DFT results

formula & space group & system & method & remark & result \\
\hline
Cl/RuAl(100) (adatom, Al-terminated surface, preadsorbed CH₃ at 5.6 nm⁻²) & - & supercell area of 1.07 nm² & rev-vdW-DF2 & - & q_Bader(ads) -0.84 e; change in work function due to adsorption 0.22 eV; ω_max of the adsorbate (harmonic) 225 1/cm \\
single interstitial Li atom in a-Si₄O₅N₂ & - & total charge 0, sample mean over the set of cells & PBEsol on r²SCAN geometries & not checked against measurements; a learned potential made the glass; charge or spin leaves the guest in some cells & migration energy barrier to a distance of 10 Å, referenced to the lowest site 1.21 eV \\
aqueous cleavage of the In-N bond of [In(OH)3-NH2]⁻ (a cluster model of InN in an alkali) by HF with H3O⁺ & - & pathway with the new ligand coordinating to the metal first, 3 additional explicit waters, preformed etchant complex at 1 mol/L & ωB97M-V/SMD//B3LYP-D4 & this method missed its lab check; the metal has fewer neighbors than in many solids, so may react far more easily than its film; the metal may hold too few waters; ωB97M-V's barriers on metals are below measured ones & overall free-energy barrier ΔG‡ (25 °C, largest climb from the reactants or any earlier minimum) 47.0 kJ mol⁻¹; log10 of the Eyring rate constant per bond (s⁻¹) at 25 °C and 1 M preassociated etchant 4.6 \\
non-crystalline InGaZnO₄ & - & H atom (neighbours Ga at 1.61 Å (which has 4 O), In at 1.98 Å (5 O); nearest O at 2.45 and 2.50 Å) at an O vacancy holding one H (charge -1; as H on metal; the missing O was bonded to 2 In, 1 Ga and 1 Zn; nearest metals In at 2.1 Å, Ga at 2.1 Å, Zn at 2.2 Å, In at 2.3 Å and Zn at 3.3 Å) & HSE06 on r²SCAN geometries & such values missed their lab check, which had only other elements; a learned potential made the glass; it may ionize in a larger cell; metals trap two of the electrons, and in HSE06 such forms are almost never as stable as charge +1 & quadrupolar coupling C_Q(²H) 0.063 MHz; electric field gradient asymmetry parameter 0.52 \\
surface of dried amorphous SiO₂, with exposed Si atoms under strain and 1.4 free OH per square nanometre & - & C atom (bonded to O and 2 C) of intact adsorbed acetone, surface coverage 0.69 nm⁻² & r²SCAN on r²SCAN+rVV10 geometries & one small patch, and a learned potential made the glass; the surface is metastable, as it has a lower form; at best metastable, as a reacted form is lower & ground-state Bader charge of C 0.82 e \\
zinc blende GaN doped with 4.17% La on the cation sites & - & cell and ions relaxed to zero stress, single Ga₄₆La₂N₄₈ SQS cell & DFT (LDA) & not checked against measurements & energy relative to the wurtzite phase 16.8 meV per formula unit \\
wurtzite GaN with 16.7% B on the cation sublattice & - & (0001) film, -1% biaxial strain, Ga₄₀B₈N₄₈ SQS cell, homogeneous polarization switching via the h-BN-like structure & DFT (LDA) & not checked against measurements & switching barrier E_b 462.3 meV per formula unit; ΔE between final and initial polarization states, E_final − E_initial, with dopants kept on their original sites 3.3 meV per formula unit \\
step in which adsorbed CH₃CNCH and adsorbed O react to give adsorbed CH₂CNCH and adsorbed OH on Ir(111) & - & - & harmonic transition-state theory on rev-vdW-DF2 & this method missed its lab check on barriers & log10(k_f/s⁻¹) at 200 °C, per site at unit coverages 2.0; log10(k_f/s⁻¹) at 300 °C, per site at unit coverages 3.9; log10(k_f/s⁻¹) at 400 °C, per site at unit coverages 5.2; log₁₀(k_−1/s⁻¹), reverse step, per site with θ = 1 for each reacting adsorbate, T = 300 °C 5.8 \\
HCOOH* → HCOO* + H* on Mo(110) precovered with 8.9 Cl/nm² & - & supercell area of 1.12 nm² & rev-vdW-DF2 & the layer rearranges into a higher form than its reference, and a lower one may exist & breaking O-H bond distance at the TS 1.28 Å; magnitude of the TS imaginary frequency with the slab atoms held fixed 1145 1/cm; net Bader charge on the adsorbate in the activated complex -0.46 e; ZPE correction to E_a,fwd -0.15 eV \\
isolated In⁰–Pt⁰ atom pair & - & energy: CM frame, scattering: classical, potential: repulsive part, state: lowest found & scalar-relativistic r²SCAN & not checked against measurements & cross section for momentum transfer at an energy of 100 eV 5.61 Å²; cross section for momentum transfer at an energy of 300 eV 3.71 Å²; cross section for momentum transfer at an energy of 1000 eV 2.14 Å²; cross section for momentum transfer at an energy of 3000 eV 1.21 Å² \\
clean Si(001)-2x1 & - & reaction AsH2C(CH3)3(g) → AsHC(CH3)3* + H* (dissociative adsorption) at the two atoms of one dimer (bare Ge and bare Ge), 2.36 nm² supercell & transition-state theory on HSE06-D3(BJ)//r²SCAN+rVV10 & r2SCAN+rVV10 missed its lab check on barriers & log10 k_ads→TS (k in s⁻¹) at 400 °C 6.5; log10 k_ads→TS (k in s⁻¹) at 600 °C 7.9; log10 k_ads→TS (k in s⁻¹) at 800 °C 8.8; log10 k_ads→TS (k in s⁻¹) at 1000 °C 9.5 \\
amorphous In-Ga-Zn oxide (In:Ga:Zn = 1:1:2) & - & In atom (bonded to 5 O; to 6 O without the defect; 3.61 Å from the defect) at interstitial H (charge -1; as a hydroxyl; nearest metals Ga at 2.5 Å, In at 2.7 Å, Ga at 2.8 Å, In at 3.0 Å and Zn at 3.1 Å) & DFT (r2SCAN) & such values missed their lab check, which had only other elements; a learned potential made the glass; the structure isn't a minimum in HSE06; metals trap two of the electrons, and in HSE06 such forms are almost never as stable as charge +1; includes a lasting rearrangement of the glass & ¹¹⁵In NQCC (C_Q) 266 MHz; electric field gradient asymmetry parameter 0.64 \\
hydroxylated bixbyite In₂O₃(111) surface bearing 3.4 bridging OH/nm², after 0.6 OH/nm² were substituted by F & - & 1.78 nm² supercell & rev-vdW-DF2//r²SCAN+rVV10 & - & shift of the vacuum level from the unmodified surface, relative to the potential deep in the slab 0.25 eV \\
gaseous TaH4 & - & name: tantalum tetrahydride & ωB97M-V//ωB97X-D3(BJ) & - & Ta 5d character of the added electron's orbital in the geometry-optimised anion 99 %; √⟨r²⟩ of the excess-electron orbital at the anion's equilibrium structure 1.4 Å \\
Mg₃Ni₂Ga & Fd3̄m & cell and coordinates from the r²SCAN meta-GGA & PBEsol + Boltzmann transport with a constant relaxation time & the same calculation in r2SCAN missed its lab check on Hall coefficients for a constant mean free path & 295 K ordinary Hall coeff. (low field, − for electrons, + for holes) -0.273 ×10⁻¹⁰ m³/C \\
overlayer of NH₂ species on the ZrSi₂(021) slab terminated by Si atoms (bulk axes c < a < b) & - & supercell area of 0.92 nm² & RPBE//rev-vdW-DF2 & not checked against measurements; the surface itself rearranges; at best metastable in rev-vdW-DF2; may be far too high, as forms that rebuild the surface were set aside & ΔE_f per adsorbate at 15.3 nm^-2 vs. NH₃(g) and H₂(g), mean 0.37 eV \\